diffusive transport of silver along the Σ5[001](310) symmetric tilt GB in molybdenum (bcc)
functional: RPBE
remark: the same calculation in r2SCAN missed its lab check
diffusion barrier of the Ag interstitial or interstitialcy along [001]: 0.59 eV
diffusion barrier of the Ag interstitial or interstitialcy along [1-30]: 0.89 eV